Simulation summary

Within LAK, TaScSbP (P-6m2) (+2.4% uniaxial strain along [0001]) is found to have a mean density of states in a window of roughly ±0.4 eV centred on EF of 0.403 states/eV per atom. Ni2CuO3 (C2/m) (-2.4% uniaxial strain along [001], other dimensions held) was studied in PBEsol, where its mean density of states in a window of roughly ±0.4 eV centred on EF equals 0.470 states/eV per atom, its degree of spin polarisation around EF equals -9.33 %, its max. atomic spin moment ms equals 1.194 μ_B, its E_strained − E_unstrained equals 4.708 meV per atom and its axial stress under uniaxial loading (tensile positive) equals -6.673 GPa. Within rev-vdW-DF2, Mo3WS8 (Pm) is found to have a mean density of states in a window of roughly ±0.4 eV centred on EF of 0.318 states/eV per atom. Within PBE, SnCuPd2 (P3m1) (at 8 GPa) is found to have a mean density of states in a window of roughly ±0.4 eV centred on EF of 0.470 states/eV per atom. Within rVV10, Mo3PtTe8 (Pmm2) is found to have a mean density of states in a window of roughly ±0.4 eV centred on EF of 0.395 states/eV per atom. Within r2SCAN+rVV10, Mo2WNbSe8 (P3m1) is found to have a mean density of states in a window of roughly ±0.4 eV centred on EF of 0.205 states/eV per atom. NbV2TiO8 (Cmmm) (-1.2% biaxial strain in the (100) plane) was studied in PBEsol, where its mean density of states in a window of roughly ±0.4 eV centred on EF equals 0.438 states/eV per atom, its degree of spin polarisation around EF equals 78.97 %, its max. atomic spin moment ms equals 0.985 μ_B, its E_strained − E_unstrained equals 5.433 meV per atom and its mean in-plane stress (negative in compression) equals -7.217 GPa. Si3C2Ge (Cm) was studied in PBEsol, where its mean density of states in a window of roughly ±0.4 eV centred on EF equals 0.163 states/eV per atom. Within LDA, W3NbSe8 (P-6m2) is found to have a mean density of states in a window of roughly ±0.4 eV centred on EF of 0.222 states/eV per atom. NiCoRu2Si8 (Cm) (-3% uniaxial strain along [001], other dimensions held) was studied in revTPSS, where its mean density of states in a window of roughly ±0.4 eV centred on EF equals 0.276 states/eV per atom. Cd8PdV3 (P4/mmm) was studied in PBEsol (remark: not the ground state), where its mean density of states in a window of roughly ±0.4 eV centred on EF equals 0.845 states/eV per atom, its degree of spin polarisation around EF equals 26.45 % and its max. atomic spin moment ms equals 2.418 μ_B. MoTa5C3N3 (P3m1) (+2% uniaxial strain along [11-20]) was studied in LDA, where its mean density of states in a window of roughly ±0.4 eV centred on EF equals 0.360 states/eV per atom, its E_strained − E_unstrained equals 7.255 meV per atom and its axial stress under uniaxial loading (tensile positive) equals 10.62 GPa. NbMo3S4Se4 (P3m1) (+3% biaxial strain in the (0001) plane) was studied in PBE+D3(BJ), where its mean density of states in a window of roughly ±0.4 eV centred on EF equals 0.229 states/eV per atom, its E_strained − E_unstrained equals 22.80 meV per atom and its mean in-plane stress (negative in compression) equals 6.433 GPa. Ga4In4Se6TeS (Amm2) (+1% uniaxial strain along [010]) was studied in PBE, where its mean density of states in a window of roughly ±0.4 eV centred on EF equals 0.053 states/eV per atom, its E_strained − E_unstrained equals 0.192 meV per atom and its axial stress under uniaxial loading (tensile positive) equals 0.278 GPa. Within PBE, AlHf6SiC4 (P-6m2) is found to have a mean density of states in a window of roughly ±0.4 eV centred on EF of 0.253 states/eV per atom. Within PBEsol, a free-standing 2D crystal of elemental gallium is found to have a mean density of states in a window of roughly ±0.4 eV centred on EF of 0.399 states/eV per atom and a largest normal-mode wavenumber at the simulation cell's Brillouin-zone center of 208.8 cm-1. Ni2CoRu2Si10 (R3m) (at 12 GPa) was studied in r²SCAN, where its mean density of states in a window of roughly ±0.4 eV centred on EF equals 0.284 states/eV per atom. CoNi2B3 (C2/m) (at 3 GPa) was studied in r²SCAN, where its mean density of states in a window of roughly ±0.4 eV centred on EF equals 0.337 states/eV per atom. Within rev-vdW-DF2, Hf2ZrNbO8 (P-4m2) (+1% biaxial strain in the (110) plane, other dimensions held) (remark: doubtful) is found to have a mean density of states in a window of roughly ±0.4 eV centred on EF of 0.259 states/eV per atom. Within PBEsol, Mg4As2S (P3m1) (P3m1 order with 25% unlike pairs) is found to have a mean density of states in a window of roughly ±0.4 eV centred on EF of 0.295 states/eV per atom, a largest normal-mode wavenumber at the simulation cell's Brillouin-zone center of 413.9 cm-1 and an energy relative to the P-6m2 ordering with 100% unlike pairs of 98.95 meV per atom. NbWS3Te (P-6m2) was studied in RPBE (remark: doubtful), where its mean density of states in a window of roughly ±0.4 eV centred on EF equals 0.394 states/eV per atom. Within PBEsol, Sn3VS7Se (P3m1) is found to have a mean density of states in a window of roughly ±0.4 eV centred on EF of 0.296 states/eV per atom, a degree of spin polarisation around EF of 70.38 % and a max. atomic spin moment ms of 1.582 μ_B. Within LDA, Pb2Si4C3Ge3 (P3m1) is found to have a mean density of states in a window of roughly ±0.4 eV centred on EF of 0.203 states/eV per atom. WVMo2S8 (P-6m2) was studied in r2SCAN+rVV10, where its mean density of states in a window of roughly ±0.4 eV centred on EF equals 0.102 states/eV per atom, its degree of spin polarisation around EF equals -38.86 % and its max. atomic spin moment ms equals 0.963 μ_B. Within PBEsol, TiWS4 (Imma) is found to have a mean density of states in a window of roughly ±0.4 eV centred on EF of 0.480 states/eV per atom. Within PBE, TiZr2Hf3N6 (Cm) (-1% uniaxial strain along [100]) is found to have a mean density of states in a window of roughly ±0.4 eV centred on EF of 0.350 states/eV per atom, an E_strained − E_unstrained of 1.739 meV per atom and an axial stress under uniaxial loading (tensile positive) of -4.638 GPa. MoW2NbS8 (P3m1) was studied in GFN1-xTB (tight binding), where its mean density of states in a window of roughly ±0.4 eV centred on EF equals 0.252 states/eV per atom, its Hill shear modulus equals 21.99 GPa, its Hill-averaged Young's modulus equals 58.61 GPa, its elastic tensor component C11 equals 167.0 GPa, its elastic tensor component C12 equals 39.93 GPa and its elastic tensor component C13 equals 13.97 GPa. Within LDA, CuNi (Amm2) (remark: doubtful) is found to have a mean density of states in a window of roughly ±0.4 eV centred on EF of 0.938 states/eV per atom. FeBi (Cmcm) was studied in LAK (remark: not the ground state), where its mean density of states in a window of roughly ±0.4 eV centred on EF equals 0.655 states/eV per atom and its max. atomic spin moment ms equals 2.800 μ_B. Al8Cu2PtRu (C222) (-2.25% biaxial strain in the (001) plane) was studied in r²SCAN, where its mean density of states in a window of roughly ±0.4 eV centred on EF equals 0.378 states/eV per atom, its E_strained − E_unstrained equals 10.68 meV per atom and its mean in-plane stress (negative in compression) equals -5.381 GPa. Within RPBE+U, Cu5Pd5EuK (Cmm2) (+0.75% biaxial strain in the (001) plane) (remark: doubtful) is found to have a mean density of states in a window of roughly ±0.4 eV centred on EF of 0.425 states/eV per atom and a degree of spin polarisation around EF of 12.23 %. Within LDA, NbHf5N6 (P-3m1) is found to have a mean density of states in a window of roughly ±0.4 eV centred on EF of 0.304 states/eV per atom.